DFT results

In1 O6 Rh1 Te1 (P-31c) / r2SCAN / K/μ: 2.11 / longitudinal acoustic velocity: 6.42 km s⁻¹ / shear-wave speed cs: 3.46 km s⁻¹ / Debye-averaged speed of sound: 3.86 km s⁻¹ / T_Debye: 506 K / κL,min: 1.4 W m⁻¹ K⁻¹
Se2 Te1 (C2/m) / r2SCAN+rVV10 / K/μ: 2.47 / longitudinal acoustic velocity: 2.64 km s⁻¹ / shear-wave speed cs: 1.35 km s⁻¹ / Debye-averaged speed of sound: 1.52 km s⁻¹ / T_Debye: 142 K / κL,min: 0.29 W m⁻¹ K⁻¹
ScZn11Ga (C2/m) / r2SCAN (remark: metallic, and in good metals electrons carry most of the heat) / K/μ: 1.71 / longitudinal acoustic velocity: 4.85 km s⁻¹ / shear-wave speed cs: 2.78 km s⁻¹ / Debye-averaged speed of sound: 3.09 km s⁻¹ / T_Debye: 374 K / κL,min: 0.96 W m⁻¹ K⁻¹
CuRhSnS4 (Imma) / r2SCAN / K/μ: 1.98 / longitudinal acoustic velocity: 5.53 km s⁻¹ / shear-wave speed cs: 3.03 km s⁻¹ / Debye-averaged speed of sound: 3.38 km s⁻¹ / T_Debye: 380 K / κL,min: 0.92 W m⁻¹ K⁻¹
Nd2AlO3N (I4mm) / r2SCAN / K/μ: 1.63 / longitudinal acoustic velocity: 6.92 km s⁻¹ / shear-wave speed cs: 4.02 km s⁻¹ / Debye-averaged speed of sound: 4.46 km s⁻¹ / T_Debye: 575 K / κL,min: 1.6 W m⁻¹ K⁻¹
AgSnAsS4 (Imma) / r2SCAN / K/μ: 3.17 / longitudinal acoustic velocity: 4.61 km s⁻¹ / shear-wave speed cs: 2.17 km s⁻¹ / Debye-averaged speed of sound: 2.44 km s⁻¹ / T_Debye: 259 K / κL,min: 0.63 W m⁻¹ K⁻¹
Ge1 Mn2 Zn6 (C2/m) / r2SCAN (remark: metallic, and in good metals electrons carry most of the heat) / K/μ: 1.85 / longitudinal acoustic velocity: 4.49 km s⁻¹ / shear-wave speed cs: 2.52 km s⁻¹ / Debye-averaged speed of sound: 2.80 km s⁻¹ / T_Debye: 344 K / κL,min: 0.90 W m⁻¹ K⁻¹
Ac1 Ni1 O6 Ru1 (P312) / r2SCAN+U / K/μ: 2.87 / longitudinal acoustic velocity: 5.68 km s⁻¹ / shear-wave speed cs: 2.77 km s⁻¹ / Debye-averaged speed of sound: 3.11 km s⁻¹ / T_Debye: 392 K / κL,min: 1.1 W m⁻¹ K⁻¹
Tl2Cu2Hf3Se8 (C2/m) / r2SCAN+rVV10 / K/μ: 1.59 / longitudinal acoustic velocity: 3.02 km s⁻¹ / shear-wave speed cs: 1.77 km s⁻¹ / Debye-averaged speed of sound: 1.96 km s⁻¹ / T_Debye: 202 K / κL,min: 0.44 W m⁻¹ K⁻¹
Bi1 Sc1 Te3 (R3m) / r2SCAN+rVV10 / K/μ: 1.54 / longitudinal acoustic velocity: 2.99 km s⁻¹ / shear-wave speed cs: 1.76 km s⁻¹ / Debye-averaged speed of sound: 1.95 km s⁻¹ / T_Debye: 183 K / κL,min: 0.36 W m⁻¹ K⁻¹
Ag2CuMnO4 (P2/m) / r2SCAN+U / K/μ: 3.86 / longitudinal acoustic velocity: 5.20 km s⁻¹ / shear-wave speed cs: 2.28 km s⁻¹ / Debye-averaged speed of sound: 2.58 km s⁻¹ / T_Debye: 335 K / κL,min: 1.0 W m⁻¹ K⁻¹
B2 Ni1 V2 (P4/mbm) / r2SCAN (remark: metallic, and in good metals electrons carry most of the heat) / K/μ: 1.62 / longitudinal acoustic velocity: 8.81 km s⁻¹ / shear-wave speed cs: 5.13 km s⁻¹ / Debye-averaged speed of sound: 5.69 km s⁻¹ / T_Debye: 806 K / κL,min: 2.4 W m⁻¹ K⁻¹
Ba4 Ga3 Ir2 (C2/m) / r2SCAN (remark: metallic, and in good metals electrons carry most of the heat) / K/μ: 2.13 / longitudinal acoustic velocity: 2.89 km s⁻¹ / shear-wave speed cs: 1.55 km s⁻¹ / Debye-averaged speed of sound: 1.73 km s⁻¹ / T_Debye: 167 K / κL,min: 0.35 W m⁻¹ K⁻¹
Pt1 Y3 Zn3 (Imm2) / r2SCAN (remark: metallic, and in good metals electrons carry most of the heat) / K/μ: 2.75 / longitudinal acoustic velocity: 3.90 km s⁻¹ / shear-wave speed cs: 1.93 km s⁻¹ / Debye-averaged speed of sound: 2.16 km s⁻¹ / T_Debye: 230 K / κL,min: 0.55 W m⁻¹ K⁻¹
Al8 In1 Sr5 (R-3m) / r2SCAN (remark: metallic, and in good metals electrons carry most of the heat) / K/μ: 1.41 / longitudinal acoustic velocity: 4.98 km s⁻¹ / shear-wave speed cs: 3.01 km s⁻¹ / Debye-averaged speed of sound: 3.33 km s⁻¹ / T_Debye: 336 K / κL,min: 0.70 W m⁻¹ K⁻¹
Sc4TiTa3N8 (R-3m) / r2SCAN (remark: metallic, and in good metals electrons carry most of the heat) / K/μ: 1.56 / longitudinal acoustic velocity: 7.69 km s⁻¹ / shear-wave speed cs: 4.52 km s⁻¹ / Debye-averaged speed of sound: 5.01 km s⁻¹ / T_Debye: 677 K / κL,min: 1.9 W m⁻¹ K⁻¹